Simulation summary

In2F3 in P-1, Cl substituting for F (site 3 of 3), 1 in 18
functional: r²SCAN
calculated largest spacing between adjacent energy levels near the Fermi level: 1.200 eV
calculated gap between the highest occupied and lowest unoccupied levels: 1.200 eV